Compound; Functional; Remark; Edge-diffusion jump rate per path along the base of the step at 25 °C [s⁻¹]; Edge-diffusion jump rate per path along the base of the step at 100 °C [s⁻¹]; Edge-diffusion jump rate per path along the base of the step at 250 °C [s⁻¹]; Edge-diffusion jump rate per path along the base of the step at 400 °C [s⁻¹]
Al adatom at a close-packed Pt(100) step; transition-state theory on RPBE with r²SCAN+rVV10's prefactor; the same calculation in r2SCAN+rVV10 missed its lab check on barriers; 2.5; 800; 570000; 2.2e+07
isolated Mo adatom on Ag(111) at an A step (square microfacet); transition-state theory on RPBE with r²SCAN+rVV10's prefactor; "the same calculation in r2SCAN+rVV10 missed its lab check on barriers; the adatom is metastable, as it's lower once it enters or rearranges the surface"; 6.6e+07; 5.5e+08; 6.1e+09; 2.3e+10
isolated Al adatom on Zn(0001) at an A step (square microfacet); transition-state theory on PBEsol with r²SCAN+rVV10's prefactor; "the same calculation in r2SCAN+rVV10 missed its lab check on barriers; the adatom is metastable, as it's lower once it enters or rearranges the surface"; 4.6e+09; 1.8e+10; 8.9e+10; 2.1e+11
a single Fe adatom at an A step (with a square microfacet) of Pd(111); transition-state theory on RPBE with PBEsol's prefactor; "the same calculation in r2SCAN+rVV10 missed its lab check on barriers; the adatom is metastable, as it's lower once it enters or rearranges the surface; the slab's magnetism may be an artefact"; 1700; 140000; 2e+07; 3.3e+08